First-principles data

With r²SCAN+D3(BJ), we obtain for the B_Sn defect in alpha-tin monoxide (space group P4/nmm, no. 129) (substituted fraction x = 1/16) a lattice constant a of 3.783 Å, a c lattice constant of 4.775 Å, a mean dopant-site bond length (CN = 4) of 1.730 Å and a volumetric strain based on volume per atom of -0.792 %.
Calculations on Bi2MnS4 (space group C2/m, no. 12) with HSE06 hybrid DFT (remark: not the ground state) yield a calculated largest gap near EF of 1.842 eV, a calculated energy gap between occupied and unoccupied states of 1.842 eV and a maximum spin magnetic moment on a single atom of 4.564 μB.
Calculations on Se substituting for P in ZnGePAs (space group I212121) (1 in 8) with DFT-LDA yield a calculated largest gap near EF of 0.392 eV and a calculated energy gap between occupied and unoccupied states of 0.000 eV.
With HSE12s+SOC, we obtain for the (001) surface of IrBiSe (space group P213) (12.6 Å film) an electron affinity of 4.24 eV.